Computed values

At the DFT (r2SCAN) level, Hg2GeS4 (No. 121) shows a magnetic moment of 0.00 μB/atom.
At the r²SCAN+rVV10 level, RbTl3Br4 (Im-3m) shows a magnetic moment of 0.00 μB/atom.
According to rev-vdW-DF2, 2H-MoSeS (No. 186) has a magnetic moment of 0.00 μB/atom.
At the hybrid DFT (HSE06) level, aphthitalite (K3Na(SO4)2) shows a magnetic moment of 0.00 μB/atom.
At the DFT (r2SCAN) level, CaPaP2 (R-3m) shows a magnetic moment of 0.00 μB/atom.
According to DFT (r2SCAN), Li2CuAlP2 (No. 122) has a magnetic moment of 0.00 μB/atom.
According to r²SCAN+rVV10, Y3Se2I2 (No. 166) has a magnetic moment of 0.00 μB/atom.
According to DFT (r2SCAN), BiFeO3 (No. 9) has a magnetic moment of 0.00 μB/atom. Experimentally, BiFeO3 (perovskite) has a saturation moment per atom of 0.01 μB (in a saturating field, 5 K, weak ferromagnetism of canted antiferromagnet, epitaxial film, SQUID magnetometry).
At the r²SCAN+rVV10 level, K2PdH5 (No. 123) shows a magnetic moment of 0.00 μB/atom.
According to DFT (r2SCAN), SrAl2O(BO3)2 (No. 167) has a magnetic moment of 0.00 μB/atom.
At the DFT (r2SCAN) level, Y3Ru2Te2 (No. 166) (remark: the magnetic order is undecided) shows a magnetic moment of 0.17 μB/atom.
At the hybrid DFT (HSE06) level, HfZnAs2 (No. 156) shows a magnetic moment of 0.00 μB/atom.
According to r²SCAN+rVV10, ullmannite-type IrSbSe (No. 198) has a magnetic moment of 0.00 μB/atom.
According to r²SCAN+rVV10, Ag3AsI6 (No. 12) has a magnetic moment of 0.00 μB/atom.
According to rev-vdW-DF2, matlockite-type BaHCl has a magnetic moment of 0.00 μB/atom.
According to DFT (r2SCAN), GaBAs2 (No. 122) has a magnetic moment of 0.00 μB/atom.
At the r²SCAN+rVV10 level, Li2GeTe2 (No. 31) shows a magnetic moment of 0.00 μB/atom.
At the DFT (r2SCAN) level, PbBiO2Br (Amm2) shows a magnetic moment of 0.00 μB/atom.
According to DFT (r2SCAN), Mg2PdGa3 (Cmcm) has a magnetic moment of 0.00 μB/atom.
At the r²SCAN+rVV10 level, Cs2AgGaF6 (No. 186) shows a magnetic moment of 0.00 μB/atom.
At the r²SCAN+rVV10 level, BeGa2Te4 (I-4) shows a magnetic moment of 0.00 μB/atom.
At the DFT (r2SCAN) level, Rh4Si3P (No. 146) shows a magnetic moment of 0.00 μB/atom.
According to DFT (PBEsol), BaAcPt2Sb2 (No. 164) has a magnetic moment of 0.00 μB/atom.
At the r²SCAN+rVV10 level, Na3Pb2Cl7 (C2/m) shows a magnetic moment of 0.00 μB/atom.